{"formula": "polar orthorhombic hafnium oxide", "sg": "Pca2_1", "case": "N-vacancy pair (N_O–V_O), in its lowest form at each charge", "xc": "DFT-HSE06", "remark": "not checked against measurements", "E(+/0) - E_VBM [eV]": 4.06, "∂(ε(+1/0) − E_VBM)/∂P [meV/GPa]": -5, "linear pressure coefficient of E_CBM − ε(+1/0) [meV/GPa]": 14}
{"formula": "ferroelectric lithium niobate", "case": "N in an interstitial position", "xc": "r2SCAN with HSE06 band edges", "remark": "a lower state may be missing; the host's gap is unsure", "E(2+/0) - E_VBM [eV]": 2.54, "E_CBM - E(2+/0) [eV]": 2.49, "acceptor ionization energy (0/-) [eV]": 3.21, "E_CBM - E(0/-) [eV]": 1.82, "E(-/3-) - E_VBM [eV]": 4.09, "E_CBM - E(-/3-) [eV]": 0.94}
{"formula": "ZB indium arsenide", "case": "Pd-for-In substitution", "xc": "DD-RSH-CAM", "remark": "spin-orbit coupling matters here, and is left out; less sure for a partly filled d or f shell; a lower state may be missing; a charge may not be stable; this method missed its lab check", "acceptor ionization energy (0/-) [eV]": 0.48, "E_CBM - E(0/-) [eV]": 0.06}
{"formula": "an adatom of Cl on free-standing monolayer 1T-SnS2", "xc": "rev-vdW-DF2", "remark": "one charge is never the lowest in HSE06 (negative U); such values missed their lab check", "E(+/0) - E_VBM [eV]": 1.03, "donor ionization energy (+/0) [eV]": 0.46, "position of the +1/0 defect transition level relative to E_vac [eV]": -5.92, "acceptor ionization energy (0/-) [eV]": 1.24, "E_CBM - E(0/-) [eV]": 0.24, "position of the 0/-1 defect transition level relative to E_vac [eV]": -5.70}
{"formula": "α-gallium nitride", "case": "Ga-site vacancy, net spin 0 μB at charge +1 and 1 μB at charge 0, in a metastable form at charge 0", "xc": "DD-r2SCAN", "remark": "the spin is unsure; may be a broken-symmetry spin state", "E(+/0) - E_VBM [eV]": 1.09, "donor ionization energy (+/0) [eV]": 2.60}
{"formula": "Re_Mo defect in a free-standing 2H-MoS2 monolayer", "xc": "r2SCAN+rVV10 with spin–orbit coupling", "remark": "such values missed their lab check", "acceptor ionization energy (0/-) [eV]": 2.06, "E_CBM - E(0/-) [eV]": -0.33, "position of the 0/-1 defect transition level relative to E_vac [eV]": -4.07}
{"formula": "vacancy of Hf beside a vacancy of S in free-standing monolayer 1T-HfS2", "xc": "dielectric-dependent range-separated hybrid r2SCAN", "remark": "one charge is never the lowest in HSE06 (negative U); such values missed their lab check", "E(2+/+) - E_VBM [eV]": 1.28, "E_CBM - E(2+/+) [eV]": 1.77, "position of the +2/+1 defect transition level relative to E_vac [eV]": -6.21, "E(+/0) - E_VBM [eV]": 0.57, "donor ionization energy (+/0) [eV]": 2.48, "position of the +1/0 defect transition level relative to E_vac [eV]": -6.92}
{"formula": "4H-silicon carbide", "case": "Mg-vacancy pair (Mg_Si–V_C), on the hexagonal site of Si and the quasi-cubic site of C, net spin 1 μB at charge +1 and 0 μB at charge 0", "xc": "DFT-HSE06", "E(+/0) - E_VBM [eV]": 0.35, "donor ionization energy (+/0) [eV]": 2.79}